Calculated properties

r2SCAN+rVV10 with HSE06 band edges gives BiI3 on SnSe2 a conduction band offset ΔEc (positive if lower in SnSe2) of 0.400 eV.
r2SCAN+rVV10 with HSE06 band edges predicts that monolayer InOBr stacked on monolayer SiH has a conduction band offset ΔEc (positive if lower in SiH) of -1.66 eV.
r2SCAN+rVV10 with HSE06 band edges gives phosphorene on GaS a conduction band offset ΔEc (positive if lower in GaS) of -0.316 eV.
r2SCAN+rVV10 with HSE06 band edges predicts that monolayer MoS2 stacked on monolayer ZrS2 has a conduction band offset ΔEc (positive if lower in ZrS2) of 0.838 eV.
r2SCAN+rVV10 with HSE06 band edges predicts that monolayer GeI2 stacked on monolayer GeS has a conduction band offset ΔEc (positive if lower in GeS) of -0.505 eV.
r2SCAN+rVV10 with HSE06 band edges gives ScOBr on PtSe2 a conduction band offset ΔEc (positive if lower in PtSe2) of 0.816 eV.
r2SCAN+rVV10 with HSE06 band edges gives monolayer WSeS stacked on monolayer WSSe a conduction band offset ΔEc (positive if lower in WSSe) of -0.659 eV.
r2SCAN+rVV10 with HSE06 band edges gives SnS2 on WTeSe a conduction band offset ΔEc (positive if lower in WTeSe) of -0.986 eV.
r2SCAN+rVV10 with HSE06 band edges predicts that monolayer CH stacked on monolayer CdI2 has a conduction band offset ΔEc (positive if lower in CdI2) of 2.50 eV.
r2SCAN+rVV10 with HSE06 band edges gives monolayer HfSSe stacked on monolayer HfNBr a conduction band offset ΔEc (positive if lower in HfNBr) of -0.777 eV.
r2SCAN+rVV10 with HSE06 band edges gives monolayer MgBr2 stacked on monolayer arsenene a conduction band offset ΔEc (positive if lower in arsenene) of 1.37 eV.
r2SCAN+rVV10 with HSE06 band edges gives monolayer ZrNCl stacked on monolayer InSe a conduction band offset ΔEc (positive if lower in InSe) of -0.470 eV.
r2SCAN+rVV10 with HSE06 band edges predicts that monolayer CdCl2 stacked on monolayer PdSe2 has a conduction band offset ΔEc (positive if lower in PdSe2) of 0.163 eV.
r2SCAN+rVV10 with HSE06 band edges predicts that monolayer MoSi2N4 stacked on monolayer HfSeS has a conduction band offset ΔEc (positive if lower in HfSeS) of 1.18 eV.
r2SCAN+rVV10 with HSE06 band edges gives monolayer ScOBr stacked on monolayer MoO3 a conduction band offset ΔEc (positive if lower in MoO3) of 3.29 eV.
r2SCAN+rVV10 with HSE06 band edges predicts that monolayer GaS stacked on monolayer MoSTe has a conduction band offset ΔEc (positive if lower in MoSTe) of -0.261 eV.